Computed values

a-In–Ga–Zn–O with cation ratio In:Ga:Zn = 1:2:1, H atom (of a hydroxyl; nearest O at 1.000 and 1.65 Å; its O has Ga at 1.88 Å (which has 4 O), In at 2.21 Å (6 O)) at interstitial H (charge +1; as a hydroxyl; nearest metals Ga at 2.3 Å, In at 2.6 Å, Ga at 2.8 Å, Ga at 2.8 Å and Ga at 2.9 Å) by LAK on r²SCAN geometries (remark: such values missed their lab check, which had only other elements; a learned potential made the glass) => nuclear quadrupole coupling constant C_Q of ²H 0.193 MHz, EFG tensor asymmetry 0.10
amorphous-phase Ga2O3, H atom (neighbours Ga at 1.59 Å (which has 4 O); nearest O at 2.40 and 2.61 Å) at an O vacancy holding one H (charge -1; as H on metal; the missing O was bonded to 3 Ga; nearest metals Ga at 1.4 Å, Ga at 1.5 Å, Ga at 2.6 Å, Ga at 2.8 Å and Ga at 3.4 Å) by HSE06 on r²SCAN geometries (remark: such values missed their lab check, which had only other elements; a learned potential made the glass; the structure isn't a minimum in HSE06; metals trap two of the electrons) => nuclear quadrupole coupling constant C_Q of ²H 0.067 MHz, EFG tensor asymmetry 0.06
amorphous In-Ga-Zn oxide (In:Ga:Zn = 5:1:6), H atom (neighbours Zn at 1.58 Å (which has 3 O), In at 2.24 Å (3 O); nearest O at 2.40 and 2.73 Å) at an O vacancy with one H 3.7 Å away (charge -1; as H on metal; the missing O was bonded to 2 In and 2 Zn; the metals nearest to the vacant site are Zn at 1.8 Å, In at 2.0 Å, Zn at 2.3 Å, In at 2.7 Å and In at 3.4 Å) by HSE06 on r²SCAN geometries (remark: such values missed their lab check, which had only other elements; a learned potential made the glass; it may ionize in a larger cell; metals trap two of the electrons, and in HSE06 such forms are almost never as stable as charge +1) => nuclear quadrupole coupling constant C_Q of ²H 0.058 MHz, EFG tensor asymmetry 0.30
non-crystalline In-Ga oxide of metal composition In:Ga = 2:1, H atom (neighbours Ga at 1.65 Å (which has 3 O), In at 2.11 Å (5 O); nearest O at 2.69 and 2.76 Å) at an O vacancy holding one H (charge +1; as H on metal; the missing O was bonded to 2 In and 1 Ga; nearest metals Ga at 1.9 Å, In at 2.1 Å, In at 2.7 Å, In at 3.3 Å and In at 3.5 Å) by DFT-r2SCAN (remark: such values missed their lab check, which had only other elements; a learned potential made the glass) => nuclear quadrupole coupling constant C_Q of ²H 0.065 MHz, EFG tensor asymmetry 0.18
amorphous In-Ga oxide (In:Ga = 1:2), H atom (neighbours Ga at 1.55 Å (which has 3 O); nearest O at 2.48 and 2.69 Å) at an O vacancy holding two H (charge 0; as two H on metals; the missing O was bonded to 3 Ga; nearest metals Ga at 1.9 Å, Ga at 2.3 Å, Ga at 2.7 Å, Ga at 3.0 Å and Ga at 3.3 Å) by DFT-r2SCAN (remark: such values missed their lab check, which had only other elements; a learned potential made the glass; includes a lasting rearrangement of the glass) => nuclear quadrupole coupling constant C_Q of ²H 0.079 MHz, EFG tensor asymmetry 0.05
amorphous Ga-Zn oxide (Ga:Zn = 1:1), H atom (of a hydroxyl; nearest O at 0.984 and 1.83 Å; its O has Ga at 1.85 Å (which has 4 O), Zn at 1.97 Å (4 O)) at interstitial H (charge +1; as a hydroxyl; nearest metals Ga at 2.4 Å, Zn at 2.5 Å, Ga at 2.6 Å, Zn at 3.1 Å and Zn at 3.1 Å) by HSE06 on r²SCAN geometries (remark: such values missed their lab check, which had only other elements; a learned potential made the glass; includes a lasting rearrangement of the glass) => nuclear quadrupole coupling constant C_Q of ²H 0.233 MHz, EFG tensor asymmetry 0.08
non-crystalline Ga-Zn oxide of metal composition Ga:Zn = 5:1, H atom (neighbours Ga at 1.53 Å (which has 3 O), Zn at 2.17 Å (5 O); nearest O at 2.43 and 2.62 Å) at interstitial H (charge -1; as H on metal; nearest metals Ga at 1.5 Å, Zn at 2.2 Å, Ga at 2.7 Å, Ga at 3.0 Å and Ga at 3.3 Å) by LAK on r²SCAN geometries (remark: such values missed their lab check, which had only other elements; a learned potential made the glass; usually not the lowest form at this charge; includes a lasting rearrangement of the glass) => nuclear quadrupole coupling constant C_Q of ²H 0.090 MHz, EFG tensor asymmetry 0.10
amorphous In-Ga-Zn oxide (In:Ga:Zn = 1:1:2), H atom (neighbours Ga at 1.63 Å (which has 3 O), Zn at 1.92 Å (3 O); nearest O at 2.82 and 2.86 Å) at an O vacancy holding one H (charge +1; as H on metal; the missing O was bonded to 2 Ga and 1 Zn; nearest metals Ga at 1.8 Å, Zn at 2.2 Å, Ga at 2.9 Å, Zn at 3.1 Å and Zn at 3.2 Å) by LAK on r²SCAN geometries (remark: such values missed their lab check, which had only other elements; a learned potential made the glass; includes a lasting rearrangement of the glass) => nuclear quadrupole coupling constant C_Q of ²H 0.075 MHz, EFG tensor asymmetry 0.13
a-In–Ga–Zn–O with cation ratio In:Ga:Zn = 2:1:3, H atom (of a hydroxyl; nearest O at 0.987 and 1.62 Å; its O has Ga at 1.88 Å (which has 3 O), Ga at 1.96 Å (5 O)) at interstitial H (charge -1; as a hydroxyl; nearest metals Zn at 2.4 Å, Ga at 2.5 Å, Ga at 2.5 Å, Ga at 2.6 Å and Zn at 3.3 Å) by DFT-r2SCAN (remark: such values missed their lab check, which had only other elements; a learned potential made the glass; metals trap two of the electrons, and in HSE06 such forms are almost never as stable as charge +1; includes a lasting rearrangement of the glass) => nuclear quadrupole coupling constant C_Q of ²H 0.215 MHz, EFG tensor asymmetry 0.10
non-crystalline In-Zn oxide of metal composition In:Zn = 1:3, H atom (neighbours In at 1.76 Å (which has 4 O); nearest O at 2.56 and 2.76 Å) at interstitial H (charge -1; as H on metal; nearest metals In at 1.8 Å, Zn at 2.5 Å, Zn at 2.6 Å, Zn at 2.7 Å and Zn at 3.2 Å) by LAK on r²SCAN geometries (remark: such values missed their lab check, which had only other elements; a learned potential made the glass; usually not the lowest form at this charge) => nuclear quadrupole coupling constant C_Q of ²H 0.057 MHz, EFG tensor asymmetry 0.13
non-crystalline In-Zn oxide of metal composition In:Zn = 1:1, H atom (neighbours Zn at 1.64 Å (which has 3 O), Zn at 1.65 Å (3 O); nearest O at 2.45 and 2.72 Å) at interstitial H (charge -1; as H on metal; nearest metals Zn at 1.6 Å, Zn at 1.7 Å, In at 3.3 Å, Zn at 3.5 Å and In at 3.6 Å) by LAK on r²SCAN geometries (remark: such values missed their lab check, which had only other elements; a learned potential made the glass; usually not the lowest form at this charge; the sign means little, as η is near 1) => nuclear quadrupole coupling constant C_Q of ²H 0.051 MHz, EFG tensor asymmetry 0.99
amorphous In-Ga-Zn oxide (In:Ga:Zn = 4:1:1), H atom (of a hydroxyl; nearest O at 0.969 and 2.51 Å; its O has Zn at 2.07 Å (which has 5 O), In at 2.25 Å (6 O), In at 2.31 Å (6 O)) at interstitial H (charge -1; as a hydroxyl; nearest metals Zn at 2.4 Å, In at 2.5 Å, Zn at 2.7 Å, In at 2.8 Å and In at 3.0 Å) by LAK on r²SCAN geometries (remark: such values missed their lab check, which had only other elements; a learned potential made the glass; it may ionize in a larger cell; metals trap two of the electrons, and in HSE06 such forms are almost never as stable as charge +1) => nuclear quadrupole coupling constant C_Q of ²H 0.286 MHz, EFG tensor asymmetry 0.02
a-In–Ga–Zn–O with cation ratio In:Ga:Zn = 2:3:1, H atom (neighbours Ga at 1.52 Å (which has 3 O), In at 2.14 Å (5 O); nearest O at 2.40 and 2.44 Å; H at 2.24 Å) at an O vacancy holding two H (charge 0; as two H on metals; the missing O was bonded to 2 In and 2 Ga; nearest metals Ga at 2.2 Å, In at 2.3 Å, In at 2.4 Å, Ga at 2.5 Å and In at 3.4 Å) by HSE06 on r²SCAN geometries (remark: such values missed their lab check, which had only other elements; a learned potential made the glass) => nuclear quadrupole coupling constant C_Q of ²H 0.109 MHz, EFG tensor asymmetry 0.06
a-In–Ga–Zn–O with cation ratio In:Ga:Zn = 1:4:1, H atom (neighbours Ga at 1.55 Å (which has 3 O); nearest O at 2.55 and 2.60 Å) at an O vacancy holding two H (charge 0; as two H on metals; the missing O was bonded to 2 Ga and 1 Zn; nearest metals Ga at 1.8 Å, Ga at 2.4 Å, Zn at 2.6 Å, Ga at 3.0 Å and Ga at 3.6 Å) by HSE06 on r²SCAN geometries (remark: such values missed their lab check, which had only other elements; a learned potential made the glass; includes a lasting rearrangement of the glass) => nuclear quadrupole coupling constant C_Q of ²H 0.080 MHz, EFG tensor asymmetry 0.06
amorphous In-Ga-Zn oxide (In:Ga:Zn = 1:3:2), H atom (neighbours Zn at 1.68 Å (which has 3 O), Zn at 1.72 Å (4 O); nearest O at 2.40 and 2.58 Å) at interstitial H (charge -1; as H on metal; nearest metals Zn at 1.7 Å, Zn at 1.7 Å, Ga at 2.6 Å, Ga at 3.0 Å and Zn at 3.6 Å) by DFT-r2SCAN (remark: such values missed their lab check, which had only other elements; a learned potential made the glass; usually not the lowest form at this charge) => nuclear quadrupole coupling constant C_Q of ²H 0.059 MHz, EFG tensor asymmetry 0.19
a-In–Ga–Zn–O with cation ratio In:Ga:Zn = 1:1:4, H atom (neighbours Ga at 1.63 Å (which has 3 O), Zn at 1.84 Å (3 O); nearest O at 2.80 and 2.82 Å) at an O vacancy holding two H (charge 0; as two H on metals; the missing O was bonded to 1 In, 1 Ga and 2 Zn; nearest metals Ga at 1.8 Å, Zn at 2.1 Å, In at 2.4 Å, Zn at 2.6 Å and Ga at 3.3 Å) by HSE06 on r²SCAN geometries (remark: such values missed their lab check, which had only other elements; a learned potential made the glass) => nuclear quadrupole coupling constant C_Q of ²H 0.064 MHz, EFG tensor asymmetry 0.40